## ordered SiAs<sub>0.5</sub>P<sub>0.5</sub>, 2D sheet, biaxial strain ε<sub>∥</sub> = +4%
revTPSS results
calculated energy band gap: 1.49 eV

## Si<sub>2</sub>As<sub>3</sub>PO<sub>14</sub> (space group P1, No. 1)
HSE06@PBE results
calculated energy band gap: 4.71 eV